Q: What does DFT (r2SCAN) give for a Zn atom (neighbours O at 1.88, 1.90, 2.14 and 2.16 Å; nearest metal Ga at 2.85 Å; 5.14 Å from the defect) at an O vacancy holding one H (charge 0; as H on metal; the missing O was bonded to 3 In; nearest metals In at 2.1 Å, In at 2.2 Å, In at 2.3 Å, Ga at 3.0 Å and Zn at 3.4 Å) in amorphous In-Ga-Zn oxide (In:Ga:Zn = 4:2:3) (remark: a learned potential made the glass; it may ionize in a larger cell; this form is never the stable one in HSE06)?
A: The l = 0 component of the spin population in the atom's PAW augmentation sphere is 0.003 electrons, the l = 1 projected spin population in the atom's PAW augmentation sphere is 0.002 electrons and the d-projected spin population within the atomic PAW sphere is 0.004 electrons.

Q: What does PBEsol on HSE06 geometries give for the Cu–N complex (Cu_i–N_O) in monoclinic HfO2 (space group P21/c) (charge +1, spin 1/2, on the O site with 3 Hf at a mean 2.08 Å, about C1 symmetry, nucleus: Hf with 7 O at 2.04 to 2.23 Å and 1 Cu at 2.54 Å, 2.54 Å from the atom with the most spin)?
A: The atomic spin population (Voronoi partitioning) is -0.004 electrons.